formula, space group, system, measured, theory, remark, result
Mn₂GeI₆, P3̄1m, "V_{Mn}×, 27-atom supercell, referenced to the pure elements", -, rVV10, not the ground state, formation energy 1.26 eV
NiFe, P4/nmm, -, "Fe0.5Ni0.5 (alloy, Fm-3m): saturation moment per atom 1.56 μB (single crystal, 300 K, disordered, volume magnetization)", vdW-DF-cx, -, magnetic moment 1.49 μB/atom
Y₃Sc₂Sb₃, P6₃/mcm, "La_{Y}, dopant: La, 8.33%", -, HSE03, -, density of states within about 0.4 eV of the Fermi level 0.680 states/eV per atom
TaNbCr₃Co, P2/m, -, -, r2SCAN, -, magnetic moment 0.56 μB/atom
Chevrel phase CaMo₆S₈, -, "I_{S} (next to 1 Ca and 3 Mo), dopant: I, 12.5%", -, HSE06, -, density of states within about 0.4 eV of the Fermi level 0.340 states/eV per atom
ordered WSnS₃.₅Se₀.₅, Cm, "Se_{Sn}× (next to 5 S and 1 Se), 36-atom supercell, referenced to the pure elements", -, HSE06, doubtful: it includes the strain energy of another functional's geometry, formation energy 1.82 eV
Nb₂TiVO₈, Imm2, -, -, r2SCAN, -, density of states within about 0.4 eV of the Fermi level 0.336 states/eV per atom; spin polarisation near the Fermi level 70.37 %; largest spin moment on one atom 1.867 μB
InMn2GaO6, R3, "neutral In-on-Mn antisite (site 1 of 2), 40-atom cell", -, HSE06, -, calculated gap between filled and empty levels 0.000 eV; net spin moment of the cell 28 μB; largest spin moment on one atom 4.441 μB
ordered AlP₀.₁₂₅As₀.₆₂₅Sb₀.₂₅, Pm, "V_{Al}× (site 8 of 8), 48-atom host supercell", -, SCAN, "doubtful: a missing or small moment may come from starting with too little spin, or none", calculated widest gap near the Fermi level 1.158 eV; calculated gap between filled and empty levels 0.000 eV
Mg2Rh3Si, Cmmm, "(010) surface, 12.7 Å film", -, HSE06, -, calculated band gap 0.00 eV
Cr₃Mn₄, I4/mmm, -, -, r2SCAN, "doubtful: a missing or small moment may come from starting with too little spin, or none", formation energy 0.40 eV/atom
Ir₇NiSn₂Ge₂, Cm, -, -, SevenNet-l3i5 (machine-learned potential), -, bulk modulus 216 GPa
rock-salt tantalum carbide, Fm3̄m, "Sb_{Ta}, 1 out of 27", -, r2SCAN, -, lattice constant a 4.474 Å; mean distance from the doped site to its 6 nearest neighbours 2.244 Å; change in volume per atom 0.821 %
TaWN, P4/nmm, "(100)-oriented surface, 9.2-Å-thick slab", -, HSE12s, doubtful: it includes the strain energy of another functional's geometry, surface energy 3.81 J/m2
Hf₂Zr₇, P6̄2m, "(101̄0)-oriented surface, 22.4-Å-thick slab", -, SCAN+rVV10, -, work function 4.30 eV
Mg₅In, C2/m, "Al_{Mg} (site 3 of 3), 1 out of 45", -, HSE06, -, substitution energy 0.18 eV